Compound	Space group	Functional	Lowest ω$_{opt}$(Γ) (< 0 if imaginary) [cm⁻¹]
Al$_2$PSb	R3m, #160	MACE-MPA-0 (machine-learned potential)	48.40